The initial uptake of Hf(NO3)4 with no inhibitor on Cu2O(100) with 5.6 bridging OH per nm² (a model of copper's native oxide) versus amorphous SiO2 with 4.1 OH per nm² (precursor at 10 Pa) was studied in transition-state theory on HSE06-D3(BJ)//r2SCAN+rVV10 (no better than guessing on published processes) (remark: r2SCAN+rVV10 missed its lab check on sticking probabilities; first steps on ideal surfaces, not a film's selectivity; one patch of a glass that a learned potential made; the slab has a lower form; this approach missed its lab check on selectivity), where its log10 of the uptake rate on oxidised Cu over that on SiO₂ at 150 °C equals 3.4, its log10 of the uptake rate on oxidised Cu over that on SiO₂ at 250 °C equals 4.0 and its log10 of the uptake rate on oxidised Cu over that on SiO₂ at 350 °C equals 4.3.